With HISS, we obtain for Ca4SnP (P4/mmm) an average DOS within approximately ±0.4 eV of the Fermi level of 0.316 states/eV per atom. Calculations on the MoPt<sub>3</sub>Cu<sub>2</sub>(101) surface (P4/mmm, no. 123) (10.7 Å film) with optB88-vdW yield an average DOS within approximately ±0.2 eV of the Fermi level of 0.675 states/eV per atom. Calculations on substitutional indium on the tin site (InSn) (site 1 of 2) in PbSn<sub>3</sub>Te<sub>4</sub> (Cmmm, no. 65) (1 in 12) with SevenNet-0 (machine-learned potential) yield a substitutional energy of 0.0 eV. Calculations on MgCo<sub>2</sub>B<sub>2</sub> (I4/mmm, no. 139) with SevenNet-l3i5 (machine-learned potential) yield a Hill shear modulus of 59.14 GPa, an E<sub>Hill</sub> of 159.6 GPa, an elastic constant C<sub>11</sub> of 291.1 GPa, an elastic constant C<sub>12</sub> of 160.9 GPa, an elastic constant C<sub>13</sub> of 113.6 GPa and an elastic constant C<sub>33</sub> of 248.0 GPa. Calculations on a (101) thin film of HfPt<sub>2</sub> (about 13 Å thick ({301} on the underlying tetragonal axes), with Ni for the outermost Pt) with hybrid DFT (HSE06) yield a workfunction of 4.3 eV. With DFT (LDA), we obtain for MgGa<sub>6</sub>Al (P4/mmm, no. 123) a formation energy from the elements of 0.0 eV per atom. Calculations on Pd substituting for Cu (site 1 of 2) in Cu6ZnGa (P-6m2) (1 in 18) with MACE-MPA-0 (machine-learned potential) yield a substitutional energy of -0.6 eV. Calculations on substitutional phosphorus on the boron site (PB) in La<sub>2</sub>Pd<sub>6</sub>B (R-3m, no. 166) (1 in 4) with DFT (r2SCAN) yield a substitutional energy of -1.3 eV.